## Al2 As1 Ga2 Sb3 (Cm)
DFT (r2SCAN) results
energy of formation: -0.30 eV per atom

## B4 Mg11 Mn1 N12 (Cm), close pair
hybrid DFT (HSE06) results
remark: doubtful: the reference from which the result counts may be unsound
interaction energy of the pair (negative for attraction): -0.218 eV

## Ag6 Ga1 Pt1 (P4/mmm)
DFT (r2SCAN) results
density of states within about 0.4 eV of the Fermi level: 0.285 states/eV per atom
energy of mixing from PtAg3 and GaAg3 in the Pm-3m structure: -14.52 meV/atom

## Al1 Cu2, (001) surface slab, about 11 Å thick, with Ag for the outermost Al
DFT (r2SCAN) results
work function: 4.27 eV

## Pd1 Sc1 (Cmcm), (001)-oriented surface, 8.9 Å film
DFT (r2SCAN) results
surface energy: 1.53 J/m²

## ZrSeTe (C2/m), sheet, 1 layer
rev-vdW-DF2 results
work function: 5.16 eV

## C1 Si6 (R3m), Ge_C center (site 1 of 2), 1 in 8
OFR2 results
remark: doubtful: it includes the strain energy of another functional's geometry
substitution energy: -1.80 eV

## B6 Ni3 Y2 (Cmmm), (010)-oriented surface, 12.9 Å film
DFT (LDA) results
work function: 3.37 eV